According to r²SCAN+rVV10, tetragonal C14H4N2O8Zn2 (P42/mnm) has a formation energy of -0.57 eV/atom.
According to r²SCAN+rVV10, MgSb2Se4 (C2/m) has a formation energy of -0.55 eV/atom.
According to r²SCAN+U, MnTiSnO6 (P42nm) has a formation energy of -2.33 eV/atom.
At the r²SCAN+rVV10 level, tetragonal Fr2EuBr4 (I4/mmm) shows a formation energy of -2.12 eV/atom.
At the r²SCAN+rVV10 level, La4Pd3Bi8 (P-4m2) shows a formation energy of -0.82 eV/atom.
According to r²SCAN, La2Cu3Zn5 (Ibam) has a formation energy of -0.28 eV/atom.
According to r²SCAN, cubic CuPd5Se8 (F-43m) has a formation energy of -0.32 eV/atom.
According to r²SCAN, Na3Sc2IrO6 (C2/m) has a formation energy of -2.46 eV/atom.
According to r²SCAN+U, rhombohedral CaNi(CO3)2 (R-3) has a formation energy of -2.01 eV/atom.
According to r²SCAN, trigonal Hf2CoCuGe2 (P3m1) has a formation energy of -0.58 eV/atom.
At the r²SCAN level, tetragonal HfNb4Mn5 (P4/mmm) shows a formation energy of 0.01 eV/atom.
At the r²SCAN+U level, monoclinic HgPuRuO6 (C2/c) shows a formation energy of -1.66 eV/atom.
According to r²SCAN, hexagonal Sr2Rh12Ge7 (P-6) has a formation energy of -0.64 eV/atom.
According to r²SCAN, tetragonal GdGa6 (P4/nbm) has a formation energy of -0.34 eV/atom.
At the r²SCAN+rVV10 level, trigonal Ni3P2Se8 (P-3m1) shows a formation energy of -0.18 eV/atom.
According to r²SCAN+rVV10, monoclinic BaZnSn2S6 (C2/c) has a formation energy of -0.95 eV/atom.